| formula | symmetry | method | permittivity at 633 nm (ε1) | permittivity at 633 nm (ε2) |
|---|---|---|---|---|
| GaCu₃Ti | Cmcm | r2SCAN meta-GGA | 2.5 | 16 |
| CuIr₉Nb₂ | P4/mmm | r2SCAN meta-GGA | 3.4 | 37 |
| Mo₆ErS₈ | R3̄ | r2SCAN meta-GGA | 22 | 13 |
| In₁₀Ca₇ | R3̄m | r2SCAN meta-GGA | -5.8 | 22 |
| AlNiCo₃Ge₃ | R3 | r2SCAN meta-GGA | 8.6 | 25 |
| Pt₂PdYSi₂ | P3̄m1 | r2SCAN meta-GGA | -6.2 | 12 |
| K3Y2HfS6 | C2/m | r2SCAN meta-GGA | 4.2 | 0.29 |
| IrFe₂Si | P4mm | r2SCAN meta-GGA | -3.8 | 27 |